## ordered Mg0.375Hg0.625S0.625Te0.375 (P3m1, No. 156)
DFT-r2SCAN results
lowest optical phonon at the zone centre (negative if imaginary): 12.05 cm⁻¹

## MgLaGe2 (P4/mmm, No. 123)
DFT-HSE06 results
lowest optical phonon at the zone centre (negative if imaginary): 54.29 cm⁻¹

## brannerite-type manganese metavanadate (C2/m, No. 12)
DFT-r2SCAN results
lowest optical phonon at the zone centre (negative if imaginary): 124.2 cm⁻¹

## ordered Al0.5Sc0.5N (C2/m, No. 12)
DFT-PBEsol results
lowest optical phonon at the zone centre (negative if imaginary): 193.9 cm⁻¹

## Na2CuBi (Cmcm, No. 63)
SevenNet-0 (machine-learned potential) results
lowest optical phonon at the zone centre (negative if imaginary): 39.07 cm⁻¹

## WNb4 (C2/m)
DFT-r2SCAN results
lowest optical phonon at the zone centre (negative if imaginary): 108.8 cm⁻¹

## SnSi4Ge2C (Cm, No. 8), -4.5% biaxial strain in the (001) plane, other dimensions held
DFT-r2SCAN results
remark: doubtful
lowest optical phonon at the zone centre (negative if imaginary): 45.07 cm⁻¹

## 4H-tin disulfide
HSE06+D3 results
lowest optical phonon at the zone centre (negative if imaginary): 21.87 cm⁻¹